Simulation summary

EuAg2Si2 (Fmmm, #69) / PBEsol / calculated E_g 0.0 eV